First-principles data

At the RS-DDH level, Hf3La2O9 in No. 197 shows a theoretical largest energy gap near the Fermi level of 5.091 eV and a theoretical HOMO-LUMO energy gap ΔEHL of 5.091 eV.
According to r2SCAN, Al4InCuO8 in No. 216 has a theoretical largest energy gap near the Fermi level of 1.247 eV and a theoretical HOMO-LUMO energy gap ΔEHL of 0.236 eV.
At the DSH level, AlGa3PAs3 in No. 25 shows a theoretical largest energy gap near the Fermi level of 2.029 eV and a theoretical HOMO-LUMO energy gap ΔEHL of 2.029 eV.
At the HISS level, a neutral Se vacancy (6-fold site) in a sheet of Mg2Al2S2Se3 (36-atom cell) shows a theoretical largest energy gap near the Fermi level of 1.648 eV and a theoretical HOMO-LUMO energy gap ΔEHL of 0.422 eV.
At the HSE06 level, Au(Cd) in wurtz-stannite CdCu2SiS4 (substitution level 1/4) shows a theoretical largest energy gap near the Fermi level of 2.314 eV and a theoretical HOMO-LUMO energy gap ΔEHL of 0.000 eV. Experiment gives undoped CdCu2SiS4 (wurtz-stannite, Pmn21) a band gap of 2.45 eV (300 K, indirect).
At the r2SCAN level, LuSb2O4Cl in No. 123 shows a theoretical largest energy gap near the Fermi level of 1.312 eV and a theoretical HOMO-LUMO energy gap ΔEHL of 1.312 eV.
At the PBEsol level, Hf(La) in La2Sr2O5 in No. 64 (substitution level 1/8) shows a theoretical largest energy gap near the Fermi level of 2.822 eV and a theoretical HOMO-LUMO energy gap ΔEHL of 0.309 eV.
According to vdW-DF-C09, neutral Cu(i) in SrAs2S4 in No. 1 (calculated in a cell of 35 atoms) has a theoretical largest energy gap near the Fermi level of 0.664 eV and a theoretical HOMO-LUMO energy gap ΔEHL of 0.000 eV.
At the HSE06 level, Al8In2As5Sb5 in No. 1 shows a theoretical largest energy gap near the Fermi level of 1.032 eV and a theoretical HOMO-LUMO energy gap ΔEHL of 1.032 eV.
At the PBEsol level, neutral S(i) in Zn5HgS6 in No. 156 (calculated in a cell of 48 atoms) shows a theoretical largest energy gap near the Fermi level of 1.291 eV and a theoretical HOMO-LUMO energy gap ΔEHL of 1.291 eV.
According to HSE06, a neutral Zn vacancy in CsAuZnSe2 in C2/m (30-atom cell) has a theoretical largest energy gap near the Fermi level of 2.427 eV, a theoretical HOMO-LUMO energy gap ΔEHL of 0.054 eV, a cell spin magnetic moment of 2 μB and a largest local magnetic moment (spin contribution) of 0.255 μB.
According to HSE06, Pb12Sn4Se4AsTe11 in R3m has a theoretical largest energy gap near the Fermi level of 0.663 eV and a theoretical HOMO-LUMO energy gap ΔEHL of 0.000 eV.